Computed values

HSE06 gives a 2D sheet of PbSe (in-plane strain: -2%, biaxial) a calculated band gap of 1.5 eV.

PBEsol gives HfSnSe4 in Imma (on the lattice of HfSnS4) a calculated band gap of 0.0 eV.

PET-OMAD-S+D3(BJ) (machine-learned potential) predicts that scheelite-type NaO₄I (biaxially strained by -1.5% in the (001) plane) has a strain-induced change in total energy of 1.561 meV per atom and a mean in-plane stress (negative in compression) of -1.256 GPa.

In experiments on TaC (Fm-3m), the C44 is 153 GPa (B1, single crystal, ultrasonics), the Poisson's ratio is 0.24 (face centered cubic) and the Debye temperature is 616 K (calorimetric, per gram-atom of alloy, low-temperature heat capacity). PBE gives cubic TaC an elastic stiffness c44 of 175.9 GPa, a Poisson's ratio (Voigt–Reuss–Hill average) of 0.226, a polycrystalline longitudinal sound velocity of 6.579 km/s, a shear sound speed (polycrystalline) of 3.914 km/s and an elastic-constant Debye temperature TD of 576.0 K.

LAK gives Pb2AlBiO6 in P4/mmm a formation energy per atom of -1.6 eV per atom.

PBE predicts that vacancy-ordered double perovskite Cs₂TeI₆ (remark: without LO-TO splitting) has a top zone-centre optical mode of 152 1/cm.

MACE-MPA-0 (machine-learned potential) predicts that NbW₃O₈ in Cm has a lowest zone-centre optic mode frequency (negative when imaginary) of 75.16 1/cm.

Experimentally, SrCl2 (fluorite, Fm-3m) has a shear modulus of 16.1 GPa, a Poisson's ratio of 0.327 (single crystal, 298 K, isotropic Hill average from single-crystal elastic constants, Brillouin scattering), a longitudinal speed of sound of 4.152 km/s (300 K, isotropic Hill average from single-crystal constants, pulse ultrasonic elastic constants), a transverse speed of sound of 2.173 km/s (298 K, isotropic Hill average from single-crystal constants, Brillouin scattering elastic constants) and a Debye temperature of 236.7 K (298 K, from elastic constants, from Hill average velocities, Brillouin scattering elastic constants). PET-OMAD-S (machine-learned potential) gives SrCl₂ in Pnnm a polycrystalline shear modulus in the Voigt-Reuss-Hill approximation of 9.43 GPa, a Hill-averaged Young's modulus of 25.56 GPa, a Poisson's ratio (Voigt–Reuss–Hill average) of 0.355, a polycrystalline longitudinal sound velocity of 3.941 km/s, a shear sound speed (polycrystalline) of 1.869 km/s and an elastic-constant Debye temperature TD of 196.2 K.